First-principles data

Compound & Symmetry & System & Theory & CQ(⁷⁵As) [MHz] & Site spin magnetisation (Voronoi-cell integration) [electrons] \\
\hline
zinc-blende GaAs & No. 216 & As–Be defect pair (As_Ga–Be_Ga), charge 0, spin 1/2, about Cs symmetry, nucleus: As with 3 Ga at 2.48 to 2.49 Å and 1 As at 2.52 Å, 4.13 Å from the atom with the most spin, mean of 2 alike & r2SCAN on HSE06 geometries & 126 & 0.135 \\